Within HSE06, BaLaAu4 [Cmmm] is found to have a calculated VBM–CBM gap of 0.00 eV.
Within r²SCAN, CdHgSeTe [No. 6] (-0.8% [001] uniaxial strain) (remark: doubtful: the gap is so narrow that the bands may be crossed or inverted) is found to have a calculated VBM–CBM gap of 0.09 eV.